## Mg3ZrIn4 [I4/mmm]
r²SCAN results
ΔH_f: -0.19 eV per atom

## Mn2NbTe3 [P21/m]
r2SCAN+rVV10 results
ΔH_f: -0.46 eV per atom

## PuIr4B4 [P42/n]
r²SCAN results
ΔH_f: -0.57 eV per atom

## NaCuNpTe3 [Cmcm]
r2SCAN+rVV10 results
ΔH_f: -0.89 eV per atom

## C8H6Br2I3S6 [Cmcm]
r2SCAN+rVV10 results
ΔH_f: 0.10 eV per atom

## AuNb4Te8 [R-3m]
r2SCAN+rVV10 results
ΔH_f: -0.38 eV per atom

## VSe3 [P21/m]
r2SCAN+rVV10 results
ΔH_f: -0.58 eV per atom

## BaFe3(CO3)4 [R3]
r2SCAN+U results
ΔH_f: -1.80 eV per atom

## D022 Mn3Ge
r²SCAN results
ΔH_f: -0.16 eV per atom

## LuNiH4 [Cmcm]
r²SCAN results
ΔH_f: -0.49 eV per atom

## CrPO2 [P2/c]
r2SCAN+U results
ΔH_f: -1.48 eV per atom

## Pd8CuIn2 [C2/m]
r²SCAN results
ΔH_f: -0.33 eV per atom

## V9O17 [P1]
r2SCAN+U results
ΔH_f: -2.47 eV per atom

## Ba2PdCuSb2 [P-6m2]
r2SCAN+rVV10 results
ΔH_f: -0.94 eV per atom

## NdSb5O12 [R-3m]
r²SCAN results
ΔH_f: -1.86 eV per atom

## NiGeTe [Pmn21]
r²SCAN results
ΔH_f: -0.15 eV per atom

## Y8GaGe3Te4 [R-3m]
r2SCAN+rVV10 results
ΔH_f: -1.34 eV per atom

## RbNa2BiCl6 [R3]
r2SCAN+rVV10 results
ΔH_f: -1.82 eV per atom

## WIrP [Pnma]
r²SCAN results
ΔH_f: -0.33 eV per atom

## SmRh6Ge4 [P-6m2]
r²SCAN results
ΔH_f: -0.79 eV per atom

## MoNi15Al4 [P4/mmm]
r²SCAN results
ΔH_f: -0.35 eV per atom

## BaNiPaS3 [Cmcm]
r²SCAN results
ΔH_f: -1.80 eV per atom

## C13H12Br2N2Zn [P-1]
r2SCAN+rVV10 results
ΔH_f: -0.12 eV per atom

## DyFe6Sn6 [Cmcm]
r²SCAN results
ΔH_f: -0.08 eV per atom

## Sr2Pt4GeSb3 [P-4m2]
r²SCAN results
ΔH_f: -0.84 eV per atom

## Sc5PdPt4 [P4/mmm]
r²SCAN results
ΔH_f: -1.23 eV per atom

## GeS [P212121]
r²SCAN results
ΔH_f: -0.21 eV per atom
expt.: GeS (orthorhombic, Pnma): formation enthalpy = -69 kJ/mol

## SrAl2O4 [Pnma]
r²SCAN results
ΔH_f: -3.16 eV per atom
expt.: SrAl2O4 (P21): formation enthalpy = -554.98 kcal/mol (298 K)

## Ba2Au4Sn3Ge [P-4m2]
r²SCAN results
ΔH_f: -0.60 eV per atom

## NaSr2SbO [P4/mmm]
r2SCAN+rVV10 results
ΔH_f: -1.82 eV per atom

## Na3Pu2SbSe6 [C2/m]
r2SCAN+rVV10 results
ΔH_f: -1.42 eV per atom

## TiV2Pd [P42/mmc]
r²SCAN results
ΔH_f: -0.22 eV per atom